First-principles data

| crystal | space group | functional | result |
|---|---|---|---|
| Ir2VSi | P4/mmm | DFT (r2SCAN) | V-site μ_spin magnitude (incl. SOC) 1.44 μB |
| Pb2USe4 | Pbam | r2SCAN+rVV10 | U-site μ_spin magnitude (incl. SOC) 1.88 μB; net spin moment μ_S from a spin-orbit calculation 1.90 μB per formula unit |
| BaBiOsO6 | P312 | DFT (r2SCAN) | Os-site μ_spin magnitude (incl. SOC) 0.48 μB; net spin moment μ_S from a spin-orbit calculation 0.92 μB per formula unit |
| Cs2GaNpBr6 | C2/m | r2SCAN+U | Np-site μ_spin magnitude (incl. SOC) 3.64 μB; net spin moment μ_S from a spin-orbit calculation 3.88 μB per formula unit |
| ScMnPt2 | Pmmm | DFT (r2SCAN) | Mn-site μ_spin magnitude (incl. SOC) 4.16 μB |
| LaYGaSn | Amm2 | DFT (r2SCAN) | Y-site μ_spin magnitude (incl. SOC) 0.16 μB |
| AcCuTeO6 | P312 | DFT (r2SCAN) | Cu-site μ_spin magnitude (incl. SOC) 1.02 μB; O-site μ_spin magnitude (incl. SOC) 0.14 μB |
| PuZrAs2 | R-3m | DFT (r2SCAN) | Pu-site μ_spin magnitude (incl. SOC) 4.67 μB |